First-principles data

- 1H-MoS2 monolayer, free-standing, with one top-side S point vacancy and one Ca atom, binding site reached from above, in-plane periodic sheet, 80 atoms per cell excluding the adatom: r²SCAN+rVV10 ε_HOMO relative to E_vac on the atom's side -4.91 eV, bottom empty electronic level, measured from the vacuum level on the side where the atom sits -4.08 eV
- single Mn atom on freestanding GaS monolayer with one S vacancy in the top S layer, binding site reached from above, in-plane periodic sheet, 63 atoms per cell excluding the adatom: r²SCAN+rVV10 ε_HOMO relative to E_vac on the atom's side -5.43 eV, bottom empty electronic level, measured from the vacuum level on the side where the atom sits -3.75 eV
- lone Co atom on a substrate-free h-BN monolayer having a single vacancy at an N site, binding site reached from above, in-plane periodic sheet, 71 atoms per cell excluding the adatom: r²SCAN+rVV10 ε_HOMO relative to E_vac on the atom's side -4.51 eV, bottom empty electronic level, measured from the vacuum level on the side where the atom sits -2.34 eV
- Ru adatom on free-standing 1H-WSe2 monolayer with a WSe_6 vacancy, one W removed with all six nearest Se, adsorption site, 74-atom periodic sheet: r²SCAN+rVV10 ε_HOMO relative to E_vac on the atom's side -5.25 eV, bottom empty electronic level, measured from the vacuum level on the side where the atom sits -4.92 eV
- In adatom on a free-standing 1H-WSe2 monolayer with two neighbouring V_Se2 column vacancies, top and bottom Se missing in each, adsorption site, 77-atom periodic sheet: r²SCAN+rVV10 ε_HOMO relative to E_vac on the atom's side -5.03 eV, bottom empty electronic level, measured from the vacuum level on the side where the atom sits -4.54 eV
- one Ni atom on free-standing monolayer 1H-WSe2 with O in place of one Se of the upper face, where it lands from above, in a periodic sheet of 81 atoms: r²SCAN+rVV10 ε_HOMO relative to E_vac on the atom's side -4.89 eV, bottom empty electronic level, measured from the vacuum level on the side where the atom sits -3.60 eV
- single V atom on freestanding pristine monolayer 1T-HfSe2, adsorption site, 48-atom periodic sheet: HSE06+rVV10 on r²SCAN+rVV10 geometries (remark: the spin state depends on the k-mesh) ε_HOMO relative to E_vac on the atom's side -4.81 eV, bottom empty electronic level, measured from the vacuum level on the side where the atom sits -4.52 eV
- Zr single atom + V_Se(top) + V_Se(bottom), same column, in free-standing 1H-MoSe2 monolayer, adsorption site, 79-atom periodic sheet: r²SCAN+rVV10 ε_HOMO relative to E_vac on the atom's side -5.09 eV, bottom empty electronic level, measured from the vacuum level on the side where the atom sits -4.03 eV
- one Hf adatom on freestanding monolayer h-BN with a ring vacancy of six atoms, adsorption site, 66-atom periodic sheet: r²SCAN+rVV10 ε_HOMO relative to E_vac on the atom's side -4.67 eV, bottom empty electronic level, measured from the vacuum level on the side where the atom sits -3.28 eV
- one Cu atom on free-standing 1H-MoS2 single layer with one column of S (upper and lower) substituted by O, adsorption site, 81-atom periodic sheet: r²SCAN+rVV10 ε_HOMO relative to E_vac on the atom's side -4.47 eV, bottom empty electronic level, measured from the vacuum level on the side where the atom sits -4.29 eV
- lone Zn adatom on a suspended 1H-MoS2 sheet, one layer thick, where the three S columns around one ring are vacant, adsorption site, 75-atom periodic sheet: r²SCAN+rVV10 ε_HOMO relative to E_vac on the atom's side -5.61 eV, bottom empty electronic level, measured from the vacuum level on the side where the atom sits -4.81 eV
- h-BN monolayer, free-standing, with a 21.8° tilt grain boundary of 5- and 7-membered rings with like-atom B-B bonds, and one Cr atom, binding site reached from above, in-plane periodic sheet, 96 atoms per cell excluding the adatom: r²SCAN+rVV10 (remark: the cell has a second, opposite boundary) ε_HOMO relative to E_vac on the atom's side -4.11 eV, bottom empty electronic level, measured from the vacuum level on the side where the atom sits -2.37 eV
- one Na atom on free-standing monolayer 1T-SnS2 with two S vacancies, one in each face and as close as they can be, where it lands, in a periodic sheet of 46 atoms: r²SCAN+rVV10 ε_HOMO relative to E_vac on the atom's side -5.05 eV, bottom empty electronic level, measured from the vacuum level on the side where the atom sits -4.64 eV
- Y single atom + V_Se(top) + V_Se(bottom), same column, in free-standing 1H-MoSe2 monolayer, adsorption site, 79-atom periodic sheet: r²SCAN+rVV10 ε_HOMO relative to E_vac on the atom's side -4.60 eV, bottom empty electronic level, measured from the vacuum level on the side where the atom sits -3.98 eV
- one Nb atom on free-standing monolayer h-BN with a six-atom hole (one ring) whose 6 rim atoms each carry one H, where it lands, in a periodic sheet of 72 atoms: r²SCAN+rVV10 ε_HOMO relative to E_vac on the atom's side -3.78 eV, bottom empty electronic level, measured from the vacuum level on the side where the atom sits -2.33 eV
- Ag adatom on free-standing O-doped 1H-MoS2 monolayer (one upper-face S replaced by O), binding site reached from above, in-plane periodic sheet, 81 atoms per cell excluding the adatom: HSE06+rVV10 on r²SCAN+rVV10 geometries ε_HOMO relative to E_vac on the atom's side -4.58 eV, bottom empty electronic level, measured from the vacuum level on the side where the atom sits -4.16 eV